First-principles data

compound, symmetry, functional, density [g/cm³], formation energy ΔE_cp relative to the most competing phases [meV per atom], E_coh [eV/atom]
Ba2CuInS4, P21/m, r2SCAN, 4.62, 52, 4.28
Ge5OSe4, P-3, r2SCAN+rVV10, 5.17, 46, 3.83